Calculations on HgPbS2 [P-4m2] (at 2 GPa) with N12 (remark: without LO-TO splitting) yield a highest optical phonon frequency at Γ of 268 cm⁻¹.
With PBEsol, we obtain for Bi2EuK3S6 [C2/m] a bulk modulus of 41 GPa.
With PBEsol, we obtain for Cd2RaAs2 [P-3m1] a volume per atom of 27.8 Å3/atom.
With r2SCAN+D3(BJ), we obtain for NbSnS2Se2 [P-6m2] (at 2 GPa) (remark: without LO-TO splitting) a highest optical phonon frequency at Γ of 375 cm⁻¹.